DFT (r2SCAN) gives Sc substituting for Ta in Aurivillius-phase Ta2Bi2SrO9 (Cmc21) a distance from the Sc atom to its nearest neighbour, O (charge 0) of 2.00 Å, a displacement of the Sc atom from the lattice site (charge 0) of 0.18 Å, a distance from the Sc atom to its nearest neighbour, O (charge -2) of 2.02 Å and a displacement of the Sc atom from the lattice site (charge -2) of 0.04 Å.

hybrid DFT (HSE06) predicts that Sc on Dy's site in Dy2O3 (Ia-3) (on the 8a site with 6 O neighbours at a mean 2.28 Å) has a distance from the Sc atom to its nearest neighbour, O (charge 0) of 2.15 Å and a displacement of the Sc atom from the lattice site (charge 0) of 0.00 Å.